First-principles data

Within r2SCAN+U, F6NiSn2 (C2/c, No. 15) (remark: has imaginary modes) is found to have a min. phonon freq. (imag. as negative) of -48 cm⁻¹, a highest phonon frequency ω_max of 518 cm⁻¹ and a highest Γ-point LO phonon wavenumber of 513 cm⁻¹.
Within r2SCAN+rVV10, antiperovskite Ba3OSn (remark: has imaginary modes) is found to have a min. phonon freq. (imag. as negative) of -12 cm⁻¹.
Within r²SCAN, B3H12KN2 (Cmcm, No. 63) (remark: has imaginary modes) is found to have a min. phonon freq. (imag. as negative) of -198 cm⁻¹, a highest phonon frequency ω_max of 3484 cm⁻¹ and a highest Γ-point LO phonon wavenumber of 3483 cm⁻¹.
BBaBiSe4 (C2/m, No. 12) was studied in r2SCAN+rVV10 (remark: has imaginary modes), where its min. phonon freq. (imag. as negative) equals -46 cm⁻¹, its highest phonon frequency ω_max equals 804 cm⁻¹ and its highest Γ-point LO phonon wavenumber equals 804 cm⁻¹.
Ba2O12Pt3Ru (R-3m, No. 166) was studied in r²SCAN (remark: has imaginary modes), where its min. phonon freq. (imag. as negative) equals -90 cm⁻¹.
Zr(HPO3)2 (P-3m1) was studied in r2SCAN+rVV10 (remark: has imaginary modes), where its min. phonon freq. (imag. as negative) equals -32 cm⁻¹, its highest phonon frequency ω_max equals 2531 cm⁻¹ and its highest Γ-point LO phonon wavenumber equals 2531 cm⁻¹.
GaVO3 (P63/mmc) was studied in r2SCAN+U (remark: has imaginary modes), where its min. phonon freq. (imag. as negative) equals -133 cm⁻¹, its highest phonon frequency ω_max equals 747 cm⁻¹ and its highest Γ-point LO phonon wavenumber equals 735 cm⁻¹.
Bi2MoO6 (P4_2/mnm, No. 136) was studied in r²SCAN (remark: has imaginary modes), where its min. phonon freq. (imag. as negative) equals -229 cm⁻¹ and its highest phonon frequency ω_max equals 780 cm⁻¹.
Within r²SCAN, Cs2CuF6 (I4/mmm, No. 139) (remark: has imaginary modes) is found to have a min. phonon freq. (imag. as negative) of -16 cm⁻¹, a highest phonon frequency ω_max of 669 cm⁻¹ and a highest Γ-point LO phonon wavenumber of 669 cm⁻¹.
Within r²SCAN, Bi2ZnO4 (P42/mbc) (remark: has imaginary modes) is found to have a min. phonon freq. (imag. as negative) of -48 cm⁻¹ and a highest phonon frequency ω_max of 698 cm⁻¹.
IO6PbY (P-31c, No. 163) was studied in r²SCAN (remark: has imaginary modes), where its min. phonon freq. (imag. as negative) equals -37 cm⁻¹, its highest phonon frequency ω_max equals 710 cm⁻¹ and its highest Γ-point LO phonon wavenumber equals 710 cm⁻¹.
Within r2SCAN+U, MnZrTaO6 (P42nm) (remark: has imaginary modes) is found to have a min. phonon freq. (imag. as negative) of -124 cm⁻¹ and a highest phonon frequency ω_max of 807 cm⁻¹.
perovskite ferrous titanate was studied in r2SCAN+U (remark: has imaginary modes), where its min. phonon freq. (imag. as negative) equals -127 cm⁻¹ and its highest phonon frequency ω_max equals 758 cm⁻¹.
Sr4MgRe2O12 (R-3m) was studied in r²SCAN (remark: has imaginary modes), where its min. phonon freq. (imag. as negative) equals -95 cm⁻¹ and its highest phonon frequency ω_max equals 870 cm⁻¹.
CrO6TiV (P4_2nm, No. 102) was studied in r2SCAN+U (remark: has imaginary modes), where its min. phonon freq. (imag. as negative) equals -151 cm⁻¹ and its highest phonon frequency ω_max equals 806 cm⁻¹.
Within r²SCAN, BaBi4CaO8 (R3m, No. 160) (remark: has imaginary modes) is found to have a min. phonon freq. (imag. as negative) of -171 cm⁻¹, a highest phonon frequency ω_max of 536 cm⁻¹ and a highest Γ-point LO phonon wavenumber of 536 cm⁻¹.
Within r²SCAN, O5S2Sc2Ti2 (I4/mmm, No. 139) (remark: has imaginary modes) is found to have a min. phonon freq. (imag. as negative) of -128 cm⁻¹, a highest phonon frequency ω_max of 1028 cm⁻¹ and a highest Γ-point LO phonon wavenumber of 1028 cm⁻¹.
barium hydrogen sulfide (P-3m1, No. 164) was studied in r2SCAN+rVV10 (remark: has imaginary modes), where its min. phonon freq. (imag. as negative) equals -27 cm⁻¹ and its highest phonon frequency ω_max equals 2675 cm⁻¹.
Within r²SCAN, cubic calcium titanium oxide (Pm-3m, No. 221) (remark: has imaginary modes) is found to have a min. phonon freq. (imag. as negative) of -208 cm⁻¹, a highest phonon frequency ω_max of 902 cm⁻¹ and a highest Γ-point LO phonon wavenumber of 844 cm⁻¹.
Within r²SCAN, yttrium pyrosilicate (P2_1/m, No. 11) (remark: has imaginary modes) is found to have a min. phonon freq. (imag. as negative) of -29 cm⁻¹, a highest phonon frequency ω_max of 1114 cm⁻¹ and a highest Γ-point LO phonon wavenumber of 1114 cm⁻¹.
MoO2(HPO4)·H2O (P2_1/m, No. 11) was studied in r2SCAN+rVV10 (remark: has imaginary modes), where its min. phonon freq. (imag. as negative) equals -223 cm⁻¹, its highest phonon frequency ω_max equals 3752 cm⁻¹ and its highest Γ-point LO phonon wavenumber equals 3752 cm⁻¹.
Cs2Na12S7 (P-3) was studied in r²SCAN (remark: has imaginary modes), where its min. phonon freq. (imag. as negative) equals -53 cm⁻¹, its highest phonon frequency ω_max equals 305 cm⁻¹ and its highest Γ-point LO phonon wavenumber equals 305 cm⁻¹.
SrYAgS3 (Cmcm) was studied in r²SCAN (remark: has imaginary modes), where its min. phonon freq. (imag. as negative) equals -20 cm⁻¹, its highest phonon frequency ω_max equals 305 cm⁻¹ and its highest Γ-point LO phonon wavenumber equals 303 cm⁻¹.
Ag2F8Sn (C2/m, No. 12) was studied in r²SCAN (remark: has imaginary modes), where its min. phonon freq. (imag. as negative) equals -26 cm⁻¹, its highest phonon frequency ω_max equals 600 cm⁻¹ and its highest Γ-point LO phonon wavenumber equals 600 cm⁻¹.
Within r²SCAN, silver orthovanadate (C2/c, No. 15) (remark: has imaginary modes) is found to have a min. phonon freq. (imag. as negative) of -17 cm⁻¹, a highest phonon frequency ω_max of 827 cm⁻¹ and a highest Γ-point LO phonon wavenumber of 827 cm⁻¹.
BaN3V (Cmcm, No. 63) was studied in r²SCAN (remark: has imaginary modes), where its min. phonon freq. (imag. as negative) equals -377 cm⁻¹.
Within r2SCAN+U, Al2F9Fe (P-3m1, No. 164) (remark: has imaginary modes) is found to have a min. phonon freq. (imag. as negative) of -63 cm⁻¹, a highest phonon frequency ω_max of 772 cm⁻¹ and a highest Γ-point LO phonon wavenumber of 772 cm⁻¹.
zirconium dioxide (P4/n, No. 85) was studied in r²SCAN (remark: has imaginary modes), where its min. phonon freq. (imag. as negative) equals -39 cm⁻¹, its highest phonon frequency ω_max equals 764 cm⁻¹ and its highest Γ-point LO phonon wavenumber equals 764 cm⁻¹. As measured, ZrO2 (fluorite, Fm-3m) has a zone-centre LO phonon of 680 cm⁻¹.
Within r²SCAN, HfIrO6Sr2 (C2/m, No. 12) (remark: has imaginary modes) is found to have a min. phonon freq. (imag. as negative) of -45 cm⁻¹.
Within r²SCAN, F6SiSn (Fm-3m, No. 225) (remark: has imaginary modes) is found to have a min. phonon freq. (imag. as negative) of -70 cm⁻¹, a highest phonon frequency ω_max of 804 cm⁻¹ and a highest Γ-point LO phonon wavenumber of 803 cm⁻¹.
ClTe2Tl5 (I4/mcm, No. 140) was studied in r2SCAN+rVV10 (remark: has imaginary modes), where its min. phonon freq. (imag. as negative) equals -20 cm⁻¹.
Within r2SCAN+rVV10, Ag4SSe (I4_1md, No. 109) (remark: has imaginary modes) is found to have a min. phonon freq. (imag. as negative) of -41 cm⁻¹, a highest phonon frequency ω_max of 366 cm⁻¹ and a highest Γ-point LO phonon wavenumber of 366 cm⁻¹.